{"compound": "B2Al2PAs3", "space_group": "Cm", "method": "N12-SX", "computed direct gap Eg,dir [eV]": 1.440}
{"compound": "Pb5Se3Te2", "space_group": "Immm", "method": "N12-SX", "computed direct gap Eg,dir [eV]": 0.896}
{"compound": "AuCs2Br", "space_group": "R3m", "method": "rSCAN", "computed direct gap Eg,dir [eV]": 3.376}
{"compound": "Al6NP5", "space_group": "P3m1", "method": "HSE06", "computed direct gap Eg,dir [eV]": 1.484, "hole conductivity effective mass (directional harmonic mean) [m_0]": 0.411}
{"compound": "Mg2SrH6", "space_group": "P-31m", "system": "biaxially strained by -2.25% in the (11-20) plane", "method": "HISS", "computed direct gap Eg,dir [eV]": 4.498, "strain energy [meV/atom]": 2.995, "half-trace of the in-plane stress tensor (compression negative) [GPa]": -1.694}
{"compound": "ZrSH2", "space_group": "R3m", "method": "HSE06", "computed direct gap Eg,dir [eV]": 0.964}
{"compound": "HfGe2TiO8", "space_group": "Imm2", "method": "HSE06", "computed direct gap Eg,dir [eV]": 3.417}
{"compound": "half-Heusler RuNbSb", "system": "biaxially strained by -2.4% in the (001) plane", "method": "v2-sregTM", "computed direct gap Eg,dir [eV]": 1.439}
{"compound": "SnCdCuAgS4", "space_group": "I-4", "method": "HISS+SOC", "computed direct gap Eg,dir [eV]": 1.579}
{"compound": "NiPtTi2Ge2", "space_group": "R3m", "system": "-1% [0001] uniaxial strain", "method": "HSE06", "computed direct gap Eg,dir [eV]": 1.695}
{"compound": "CsTlK2I4", "space_group": "P2/m", "method": "r²SCAN", "computed direct gap Eg,dir [eV]": 3.965}
{"compound": "Mg5SSeTe3", "space_group": "R3m", "system": "+1.6% [0001] uniaxial strain, lateral dimensions fixed", "method": "RS-DDH+SOC", "computed direct gap Eg,dir [eV]": 2.607}